{"compound": "monoclinic hafnia", "space_group": "P21/c", "system": "C-Nb pair (CO–NbHf), charge +2, spin 1/2, on the O site with 3 Hf at a mean 2.08 Å, about C1 symmetry, nucleus: Hf with 7 O at 2.02 to 2.24 Å, 3.1 Å from the atom with the most spin", "method": "hybrid DFT (HSE06)", "remark": "hardly checked against measurements for such a metal; the isotropic part lacks core polarization", "principal component of A(¹⁷⁷Hf) with the smallest absolute value [MHz]": 27.3, "principal component of A(¹⁷⁷Hf) with the second-largest magnitude [MHz]": 27.7, "principal component of A(¹⁷⁷Hf) with the largest absolute value [MHz]": 33.8}